DFT results

Task: estimate the HSE result for a neutral B vacancy (site 2 of 6) in Na3B20 in Cmmm (46-atom cell, B-rich) (remark: doubtful: it includes the strain energy of another functional's geometry).
Answer: formation energy 3.90 eV